Task: estimate the DFT (PBEsol) result for PtAuSn4 (P4/mmm).
Answer: calculated Eg 0.00 eV